Formula & Symmetry & Functional & Result \\
\hline
monoclinic FeNa$_3$F$_6$ & - & r2SCAN+U & average Bader volume of Na 8.1 Å³; average Bader volume of Fe 7.2 Å³; average Bader volume of F 15.3 Å³ \\
calcium iron tin oxide Ca$_3$Fe$_6$Sn$_2$O$_{16}$ & Pm, #6 & r2SCAN+U & average Bader volume of Ca 10.9 Å³; average Bader volume of Fe 7.9 Å³; average Bader volume of Sn 10.0 Å³; average Bader volume of O 13.0 Å³ \\
Y$_2$TaPd$_9$ intermetallic & P4/mmm, #123 & r²SCAN & average Bader volume of Y 13.2 Å³; average Bader volume of Ta 13.1 Å³; average Bader volume of Pd 17.6 Å³ \\
lithium magnesium silicide Li$_{12}$Mg$_3$Si$_4$ & I$\bar{4}$3d, #220 & r²SCAN & average Bader volume of Li 3.9 Å³; average Bader volume of Mg 9.0 Å³; average Bader volume of Si 57.6 Å³ \\